MnPd4Ni (space group #2)
functional: PBEsol+DMFT
largest long-lived d-shell local moment in the paramagnetic state: 4.017 Bohr magnetons
instantaneous d-shell moment (maximum over sites): 4.105 Bohr magnetons

MgV2O5 (space group #63)
functional: PBEsol+DMFT
largest long-lived d-shell local moment in the paramagnetic state: 1.019 Bohr magnetons
instantaneous d-shell moment (maximum over sites): 1.593 Bohr magnetons

PdCl2 (space group #205)
functional: PBEsol+DMFT
largest long-lived d-shell local moment in the paramagnetic state: 0.326 Bohr magnetons
instantaneous d-shell moment (maximum over sites): 1.093 Bohr magnetons
mass enhancement m*/m: 1.505

CaFeIrGe2 (space group #119), +0.75% (100) biaxial strain
functional: PBEsol+DMFT
largest long-lived d-shell local moment in the paramagnetic state: 1.416 Bohr magnetons
instantaneous d-shell moment (maximum over sites): 2.129 Bohr magnetons
mass enhancement m*/m: 2.455

Mn3Pt (space group #221)
functional: PBEsol+DMFT
remark: not the ground state
largest long-lived d-shell local moment in the paramagnetic state: 1.479 Bohr magnetons
instantaneous d-shell moment (maximum over sites): 2.503 Bohr magnetons
mass enhancement m*/m: 3.226

Fe5Ga4Si (space group P4/mmm), on the lattice of Fe5Al4Si
functional: PBEsol+DMFT
largest long-lived d-shell local moment in the paramagnetic state: 0.674 Bohr magnetons
instantaneous d-shell moment (maximum over sites): 1.796 Bohr magnetons
mass enhancement m*/m: 1.692

SrNiSO6 (space group P312)
functional: PBEsol+DMFT
largest long-lived d-shell local moment in the paramagnetic state: 0.040 Bohr magnetons
instantaneous d-shell moment (maximum over sites): 1.178 Bohr magnetons

MnFe2Pt (space group I-4m2)
functional: PBEsol+DMFT
remark: not the ground state
largest long-lived d-shell local moment in the paramagnetic state: 1.868 Bohr magnetons
instantaneous d-shell moment (maximum over sites): 2.701 Bohr magnetons
mass enhancement m*/m: 3.202

CoMn (space group #156)
functional: PBEsol+DMFT
largest long-lived d-shell local moment in the paramagnetic state: 0.580 Bohr magnetons
instantaneous d-shell moment (maximum over sites): 2.121 Bohr magnetons
mass enhancement m*/m: 1.676

Rh5Ni (space group #65), cell parameters taken from Rh5Pt
functional: PBEsol+DMFT
largest long-lived d-shell local moment in the paramagnetic state: 0.284 Bohr magnetons
instantaneous d-shell moment (maximum over sites): 1.330 Bohr magnetons
mass enhancement m*/m: 1.422

VRuCoNi (space group #47)
functional: PBEsol+DMFT
largest long-lived d-shell local moment in the paramagnetic state: 0.433 Bohr magnetons
instantaneous d-shell moment (maximum over sites): 1.834 Bohr magnetons
mass enhancement m*/m: 1.563

MoAl8 (space group I4/mmm)
functional: PBEsol+DMFT
largest long-lived d-shell local moment in the paramagnetic state: 0.131 Bohr magnetons
instantaneous d-shell moment (maximum over sites): 1.724 Bohr magnetons
mass enhancement m*/m: 1.039

La3IrNi2Pb3 (space group P-62m)
functional: PBEsol+DMFT
largest long-lived d-shell local moment in the paramagnetic state: 0.053 Bohr magnetons
instantaneous d-shell moment (maximum over sites): 1.000 Bohr magnetons
mass enhancement m*/m: 1.113

V6C3N (space group #146)
functional: PBEsol+DMFT
largest long-lived d-shell local moment in the paramagnetic state: 0.188 Bohr magnetons
instantaneous d-shell moment (maximum over sites): 1.791 Bohr magnetons
mass enhancement m*/m: 1.271

MnFe8Co3Pt4 (space group #99)
functional: PBEsol+DMFT
largest long-lived d-shell local moment in the paramagnetic state: 2.603 Bohr magnetons
instantaneous d-shell moment (maximum over sites): 2.831 Bohr magnetons

Mn2Mo3Pt2Ni3 (space group #123), -1% (110) biaxial strain
functional: PBEsol+DMFT
largest long-lived d-shell local moment in the paramagnetic state: 3.526 Bohr magnetons
instantaneous d-shell moment (maximum over sites): 3.690 Bohr magnetons

BaVMnP2 (space group I-4m2)
functional: PBEsol+DMFT
largest long-lived d-shell local moment in the paramagnetic state: 1.917 Bohr magnetons
instantaneous d-shell moment (maximum over sites): 2.611 Bohr magnetons

Cu6Fe2SnS8 (space group P-4m2)
functional: PBEsol+DMFT
remark: not the ground state
largest long-lived d-shell local moment in the paramagnetic state: 2.787 Bohr magnetons
instantaneous d-shell moment (maximum over sites): 2.973 Bohr magnetons

Mg3NbO4 (space group #65)
functional: PBEsol+DMFT
largest long-lived d-shell local moment in the paramagnetic state: 1.304 Bohr magnetons
instantaneous d-shell moment (maximum over sites): 1.878 Bohr magnetons

Ag2CuInS4 (space group I-42m)
functional: PBEsol+DMFT
largest long-lived d-shell local moment in the paramagnetic state: 0.027 Bohr magnetons
instantaneous d-shell moment (maximum over sites): 0.451 Bohr magnetons
mass enhancement m*/m: 1.006

LaFe2Si (space group #194)
functional: PBEsol+DMFT
largest long-lived d-shell local moment in the paramagnetic state: 1.089 Bohr magnetons
instantaneous d-shell moment (maximum over sites): 1.996 Bohr magnetons
mass enhancement m*/m: 2.708

MnPd4Cu3Ni (space group Fmm2)
functional: PBEsol+DMFT
largest long-lived d-shell local moment in the paramagnetic state: 3.885 Bohr magnetons
instantaneous d-shell moment (maximum over sites): 3.986 Bohr magnetons

CoAg6Al (space group P4/mmm)
functional: PBEsol+DMFT
remark: not the ground state
largest long-lived d-shell local moment in the paramagnetic state: 1.880 Bohr magnetons
instantaneous d-shell moment (maximum over sites): 1.960 Bohr magnetons

Co8Ag (space group #139)
functional: PBEsol+DMFT
largest long-lived d-shell local moment in the paramagnetic state: 1.217 Bohr magnetons
instantaneous d-shell moment (maximum over sites): 1.734 Bohr magnetons
mass enhancement m*/m: 3.767